Simulation summary

At the scalar-relativistic r2SCAN level, a single gas-phase pair of neutral N and Si atoms (lowest electronic state found, spin-unrestricted) shows an expectation value of S² (0.1 Å apart) of 3.75, an expectation value of S² (0.125 Å apart) of 0.75, an expectation value of S² (0.2 Å apart) of 0.75, an expectation value of S² (0.25 Å apart) of 0.76, an expectation value of S² (0.3 Å apart) of 0.76 and an expectation value of S² (0.35 Å apart) of 0.76.

According to scalar-relativistic r2SCAN, a single gas-phase pair of neutral Cd and Sn atoms (lowest electronic state found, spin-unrestricted) has an expectation value of S² (2.4 Å apart) of 2.01 and an expectation value of S² (2.6 Å apart) of 2.02.

According to scalar-relativistic r2SCAN, a single gas-phase pair of neutral Se and Sb atoms (lowest electronic state found, spin-unrestricted) has an expectation value of S² (2.2 Å apart) of 0.76.

According to scalar-relativistic r2SCAN, an isolated pair of neutral As and Sr atoms (lowest electronic state found, spin-unrestricted) has an expectation value of S² (2.2 Å apart) of 0.76 and an expectation value of S² (2.4 Å apart) of 0.86.